First-principles data

Formula  Space group  Case  Functional  Result
Ba3O4Si2Te3  R3m  -  r2SCAN with independent particles and G0W0's gap  high-frequency dielectric constant ε∞ in the independent-particle approximation 4.28; Abbe number Vd 21.9; polarization anisotropy of the absorption onset 0.18 eV; linear absorption coefficient at a wavelength of 285 nm 0.86 per μm
lithium zinc nitride (LiZnN)  F-43m  -  r2SCAN with independent particles and rev-vdW-DF2's gap  high-frequency dielectric constant ε∞ in the independent-particle approximation 7.06; polarization anisotropy of the absorption onset 0.00 eV
SnSr3Te4  Fmm2  -  r2SCAN+rVV10 with independent particles and HSE06's gap  high-frequency dielectric constant ε∞ in the independent-particle approximation 7.97; polarization anisotropy of the absorption onset 1.04 eV; theoretical maximum solar cell efficiency for a film 500 nm thick 28.1 %; linear absorption coefficient at a wavelength of 589 nm 11.42 per μm
Ga2Se6Sr3  C2/c  -  r2SCAN+rVV10 with independent particles and HSE06's gap  high-frequency dielectric constant ε∞ in the independent-particle approximation 5.62; Abbe number Vd 13.0; polarization anisotropy of the absorption onset 0.30 eV; theoretical maximum solar cell efficiency for a film 500 nm thick 2.2 %; linear absorption coefficient at a wavelength of 589 nm 0.00 per μm
TeBr2Cl2  I-42m  -  r2SCAN+rVV10 with independent particles and HSE06's gap  high-frequency dielectric constant ε∞ in the independent-particle approximation 4.86; Abbe number Vd 10.7; polarization anisotropy of the absorption onset 0.00 eV; linear absorption coefficient at a wavelength of 589 nm 0.00 per μm
LiBrO3·H2O  P1  gap: HSE06, wavelength: 589, thickness: 500  r2SCAN with independent particles and HSE06's gap  high-frequency dielectric constant ε∞ in the independent-particle approximation 2.96
cesium hexaiodotellurate(IV) (Cs2TeI6)  Fm-3m  -  r2SCAN+rVV10 with independent particles and r2SCAN+rVV10's gap  high-frequency dielectric constant ε∞ in the independent-particle approximation 6.83; polarization anisotropy of the absorption onset 0.00 eV
BCCa2F3  Cmce  -  r2SCAN+rVV10 with independent particles and HSE06's gap  high-frequency dielectric constant ε∞ in the independent-particle approximation 4.79; polarization anisotropy of the absorption onset 2.50 eV; theoretical maximum solar cell efficiency for a film 500 nm thick 25.6 %; linear absorption coefficient at a wavelength of 589 nm 33.21 per μm
chalcopyrite zinc germanium diarsenide  I-42d  -  r2SCAN with independent particles and r2SCAN's gap  high-frequency dielectric constant ε∞ in the independent-particle approximation 13.90; polarization anisotropy of the absorption onset 0.10 eV
Cs3Ag3As2  R-3m  -  r2SCAN+rVV10 with independent particles and r2SCAN+rVV10's gap  high-frequency dielectric constant ε∞ in the independent-particle approximation 7.54; polarization anisotropy of the absorption onset 0.01 eV
LiAlGe2As4  I-4  -  r2SCAN+rVV10 with independent particles and HSE06's gap  high-frequency dielectric constant ε∞ in the independent-particle approximation 10.46; polarization anisotropy of the absorption onset 0.05 eV; linear absorption coefficient at a wavelength of 589 nm 6.19 per μm
Ca2MgGaN3  Cm  gap: HSE06, wavelength: 589, thickness: 500  r2SCAN with independent particles and HSE06's gap  high-frequency dielectric constant ε∞ in the independent-particle approximation 5.35